Computed values

- Be2GeO4 (#62): DFT (r2SCAN) bulk modulus 141 GPa
- MgB2C2 (#58): DFT (r2SCAN) bulk modulus 147 GPa
- Li2VO2Cl (#12): r2SCAN+U bulk modulus 93 GPa
- Cs2NaP3O9 (#146): DFT (r2SCAN) bulk modulus 24 GPa
- ReRu3Si4 (Im-3m): DFT (r2SCAN) bulk modulus 287 GPa
- W3Si2O13 (P-1): r2SCAN+U bulk modulus 44 GPa
- thallium chromium tin sulfide (TlCrSnS4) (#6): r2SCAN+rVV10 bulk modulus 43 GPa
- nickel platinum oxide (NiPtO3) (#14): r2SCAN+U bulk modulus 218 GPa
- ZnAlBS4 (#82): DFT (r2SCAN) bulk modulus 69 GPa
- K3Ta2As (Cmcm): DFT (r2SCAN) bulk modulus 13 GPa
- LiGa3SnP4 (P3m1): r2SCAN+rVV10 bulk modulus 54 GPa
- thallium copper oxide (TlCuO) (#15): r2SCAN+U bulk modulus 15 GPa
- Y4Mg3In14Sn3N24 (#8): DFT (r2SCAN) bulk modulus 138 GPa
- intermetallic CdIn (#88): DFT (r2SCAN) bulk modulus 43 GPa
- LiDy4Al2TaO12 (P-1): r2SCAN+rVV10 bulk modulus 175 GPa
- NASICON-type CaZr4(PO4)6: DFT (r2SCAN) bulk modulus 93 GPa
- MgSnAsP (Cc): DFT (r2SCAN) bulk modulus 58 GPa
- Sc5Hf3N8 (R-3m): DFT (r2SCAN) bulk modulus 237 GPa
- ZrTaC2 (R-3m): DFT (PBEsol) bulk modulus 290 GPa
- HfSnGeS4 (Pnma): r2SCAN+rVV10 bulk modulus 34 GPa
- Cs2W6Br3Cl11 (#159): DFT (r2SCAN) bulk modulus 9 GPa
- intermetallic MnFeNi6 (#225): DFT (r2SCAN) bulk modulus 202 GPa
- ruthenium aluminum boride (Ru3AlB2) (#25): DFT (r2SCAN) bulk modulus 278 GPa
- ordered Cd0.8Zn0.2S (#82): r2SCAN+rVV10 bulk modulus 66 GPa
- Cu2MgGeTe4 (#121): r2SCAN+rVV10 bulk modulus 53 GPa
- barium tungsten oxide (Ba3WO6) (#15): r2SCAN+U bulk modulus 92 GPa
- cadmium tin oxide (CdSn2O5) (#15): r2SCAN+rVV10 bulk modulus 160 GPa
- CsCuO (Pnma): r2SCAN+U bulk modulus 25 GPa
- beryllium aluminum boride (Be5Al3B4) (#215): DFT (r2SCAN) bulk modulus 146 GPa
- monazite-type CaSO4 (#14): r2SCAN+rVV10 bulk modulus 73 GPa; vs lab value: CaSO4 (anhydrite, Cmcm): bulk modulus = 54 GPa
- NaReN2 (P63/mmc): DFT (r2SCAN) bulk modulus 198 GPa
- Zr3BeB5 (P-62m): DFT (r2SCAN) bulk modulus 220 GPa